Computed values

Calculations on Zr3Ni (Cmcm) with DFT-r2SCAN yield an electronic density of states near the Fermi level (within about 0.4 eV) of 1.044 states/eV per atom.
Calculations on Sb6SeTe8 (C2/m) with r²SCAN+rVV10 yield a calculated direct gap Eg,dir of 0.202 eV.
Calculations on the (100) face of ZrNi2In5 (I4/mmm) (6.5 Å film) with DFT-r2SCAN yield a work function φ of 4.28 eV.
With rVV10, we obtain for S at the Cl position (site 2 of 4) in ordered Ga0.5Al0.5Cl2 (P21/c) (1 in 16) (remark: doubtful: the result may have an error that comes from the set-up or the analysis) a largest single-site spin moment (m_max) of 0.224 μ_B.
With DFT-r2SCAN, we obtain for the (100) surface of FePdNi4 (C2/m) (3.8 Å film) a work function φ of 4.21 eV.
Calculations on the (100) face of ordered AlP0.8Sb0.2 (I-4) (13.3 Å film) with SCAN+rVV10 yield an IP of 5.12 eV.
With DFT-PBEsol, we obtain for a neutral missing Y atom in BaY2O4 (Cmcm) (28-atom cell, from the pure elements) a formation energy E_f of 12.58 eV.
With DFT-r2SCAN, we obtain for a neutral missing Zn atom (13-fold site) in Au2CuZn4 (R-3m) (28-atom cell, from the pure elements) a formation energy E_f of 0.84 eV.
Calculations on the (0001) surface of VSn2 (P6422) (7.3 Å film) with DFT-r2SCAN yield a magnetization M of 0.95 μ_B/atom.
Calculations on the (010) face of NbRu2NiAl2 (Amm2) (8.4 Å film) with DFT-HSE06 yield an electronic density of states near the Fermi level (within about 0.2 eV) of 0.434 states/eV per atom.
With DFT-r2SCAN, we obtain for the (010) face of ScGa2N3 (Cmc21) (8.6 Å film) a calculated direct gap Eg,dir of 2.231 eV.
With DFT-HSE06, we obtain for the (001) face of Hf3TiIn (Cmcm) (8.7 Å film) a calculated VBM–CBM gap of 0.00 eV.